Computed values

Task: estimate the r2SCAN+rVV10 result for indium(III) selenide (Cm, No. 8).
Answer: formation energy -0.7 eV per atom
In the lab, In2Se3 (phase not stated) shows a formation enthalpy of -82.2 kcal/mol (298 K, combustion calorimetry).

Task: estimate the r²SCAN result for Mg$_2$BN$_2$Br (P$\bar{6}$m2, No. 187).
Answer: calculated band gap 1.8 eV

Task: estimate the r²SCAN result for tetragonal Cu$_3$YBa$_2$O$_6$.
Answer: density 6.13 g/cm³, energy above competing phases -14 meV/atom and cohesive energy 5.21 eV/atom
Experiment gives it a density of 6.19 g/cm³ (tetragonal oxygen-defect perovskite, single crystal, X-ray density from cell, single-crystal X-ray diffraction).

Q: What does r2SCAN+rVV10 give for the GeSi$_{11}$C$_{12}$(11$\bar{2}$0) surface (P31m, No. 157)?
A: The semilocal electron affinity is 3.18 eV and the semilocal ionisation energy is 5.79 eV.

Task: estimate the r²SCAN result for Ga$_2$MoWB$_2$ (Pmmn, No. 59).
Answer: net magnetic moment 0.0 μB per atom

Q: What does HSE06+D3 give for Au4NbSb4P7F48 (P1)?
A: The calculated band gap is 3.2 eV.

Task: estimate the r2SCAN+U+rVV10 result for the cupric oxide(0 2 1) surface (P2$_1$/c, No. 14) (remark: may be polar).
Answer: surface energy 1.9 J/m²

Task: estimate the rev-vdW-DF2 result for Ti$_5$Hg$_3$Br$_4$Cl$_6$ (Cm, No. 8).
Answer: volume 26 Å³ per atom